Within PBEsol, AlB2-type YB₂ (at 6 GPa) is found to have an a-axis lattice constant of 3.239 Å, a c-axis length of 3.781 Å, a calculated density of 5.344 g/cm3, a mean nearest-neighbor separation of 2.133 Å, a shortest B nearest-neighbour distance of 1.870 Å and a first-shell B bond distance (max.) of 1.870 Å. Measurements on YB2 (AlB2 type, P6/mmm) at ambient pressure find a = 3.304, c = 3.846 Å and a density of 5.05 g/cm³ (calculated from the unit cell).